HSE06@PBE run on ordered ZnSe0.5Te0.25S0.25(100) surface [I-42m, tetragonal], 14.2 Å thick film finished: conduction band minimum below the vacuum level = 3.7 eV
PBE+D4 run on HgZnSe2 [P63mc], (10-10) surface, 10.8 Å film finished: conduction band minimum below the vacuum level = 4.7 eV
PW91 run on CO2, (0001) thin film, approximately 8 Å thick, with Se on the outermost O sites finished: conduction band minimum below the vacuum level = 3.6 eV
PBEsol run on Mg2ZnO3 [P-3m1], (11-20) surface, 9.0 Å film finished: conduction band minimum below the vacuum level = 3.3 eV
PW91 run on In2AlAs2Sb(100) surface [Imm2, orthorhombic], 4.3 Å thick film finished: conduction band minimum below the vacuum level = 3.8 eV
LDA run on As2S3, 2D sheet finished: conduction band minimum below the vacuum level = 3.7 eV
PBE run on BaCdPF(100) surface [P4/nmm, tetragonal], 10.9 Å thick film finished: conduction band minimum below the vacuum level = 2.7 eV
PBE+D3(BJ) run on beta-GaSe [P6_3/mmc, hexagonal], 2D sheet, 1-layer-thick film finished: conduction band minimum below the vacuum level = 3.8 eV; vs measured: GaSe (phase not stated): electron affinity 3.35 eV
HSE06@PBE run on ordered In0.5Ga0.5S, 2D sheet (remark: doubtful) finished: conduction band minimum below the vacuum level = 4.1 eV
PBE run on AlTaO4(110) surface [C2/m, monoclinic], 3.6 Å thick film finished: conduction band minimum below the vacuum level = 3.1 eV
r2SCAN run on SnSi3H, sheet, with Cl for the outermost H finished: conduction band minimum below the vacuum level = 5.0 eV
LDA run on BN [P-6m2, hexagonal], 2D sheet, 1-layer-thick film finished: conduction band minimum below the vacuum level = 1.6 eV; vs measured: BN (cubic, F-43m): electron affinity -0.3 eV
vdW-DF-cx run on alpha-SnO [P4/nmm, tetragonal], 2D sheet, 1-layer-thick film finished: conduction band minimum below the vacuum level = 2.2 eV; vs measured: SnO (P4/nmm): electron affinity 3.8 eV (printed film about 4 nm thick, UPS)
PBE run on ZrSiO4(110) surface [I4_1/amd, tetragonal], 9.4 Å thick film finished: conduction band minimum below the vacuum level = 3.5 eV
PBE run on GaAlO3(11-20) surface [R3c, rhombohedral], 7.3 Å thick film finished: conduction band minimum below the vacuum level = 4.9 eV
r2SCAN run on rock-salt CdO(001) surface, 11.9 Å thick film finished: conduction band minimum below the vacuum level = 4.9 eV
PBE run on Ta2O5(110) surface [Cmmm, orthorhombic], 7.4 Å thick film finished: conduction band minimum below the vacuum level = 3.9 eV; vs measured: Ta2O5 (phase not stated): electron affinity 3.3 eV
PBE+D3 run on ordered K0.5Rb0.5Au(110) surface [Fm-3m, cubic], 8.7 Å thick film finished: conduction band minimum below the vacuum level = 2.7 eV
vdW-DF run on B2NP [R3m], (11-20) surface, 7.2 Å film finished: conduction band minimum below the vacuum level = 4.8 eV
PBE+D3(BJ) run on Sb2SSeTe [R3m, rhombohedral], 2D sheet, 1-layer-thick film (remark: doubtful) finished: conduction band minimum below the vacuum level = 4.0 eV
PBE run on ilmenite MgTiO3(11-20) surface, 7.6 Å thick film finished: conduction band minimum below the vacuum level = 4.0 eV
PBEsol run on ordered InSe0.5S0.5, 2D sheet (remark: doubtful) finished: conduction band minimum below the vacuum level = 4.5 eV
r2SCAN+D3(BJ) run on In3P2Sb(100) surface [I-4m2, tetragonal], 4.4 Å thick film finished: conduction band minimum below the vacuum level = 3.6 eV
PBE run on HfO2, (100) thin film, ~10 Å thick finished: conduction band minimum below the vacuum level = 2.8 eV